First-principles data

r2SCAN+rVV10 run on ZnC₂S₄ (space group P2₁/c, No. 14) (remark: doubtful: the gap is so narrow that the bands may be crossed or inverted) finished: calculated band gap = 0.1 eV
SCAN run on iridium diselenide (IrSe₂) (space group P3̄m1, No. 164) finished: calculated band gap = 0.0 eV [measured: IrSe2 (Pnma): optical gap 1.0 eV (300 K, direct, approximate)]
PBE run on Ti₅Nb (space group Pmm2, No. 25), -2% biaxial strain in the (001) plane finished: calculated band gap = 0.0 eV
r2SCAN run on LaMnSi (space group P4/nmm, No. 129), spins alternating (100) planes finished: calculated band gap = 0.0 eV
B3LYP run on wurtzite gallium(III) nitride finished: calculated band gap = 3.5 eV [measured: band gap 3.39 eV (wurtzite, 298 K)]
HSE06@PBE run on GaTe, sheet finished: calculated band gap = 2.2 eV
TPSS run on palladium diphosphide (PdP₂) (space group C2/c, No. 15) (remark: doubtful) finished: calculated band gap = 0.4 eV [measured: band gap 0.65 eV]
HSE06@PBE run on β-quartz silicon dioxide finished: calculated band gap = 7.4 eV [measured: SiO2 (amorphous, fused silica): band gap 8.9 eV]